Calculated properties

According to r2SCAN on r2SCAN+rVV10 geometries, a Cl atom (bonded to 3 Co of the surface; one of 2 alike) of the adsorbed product of the step TiCl3* → TiCl2* + Cl* (earlier: TiCl4 dissociates at its bond to Cl) on adsorbate-free Co (0001) facet (surface coverage 1.19 nm⁻²) (remark: the product may have lower forms) has a net Bader charge of the chlorine atom in the ground state of -0.53 e, a QTAIM charge of Cl in the presence of the core hole, including the hole's charge of -0.04 e and an adsorbate's uptake of Bader electrons in response to core ionisation (overstates the charge transfer) of 0.59.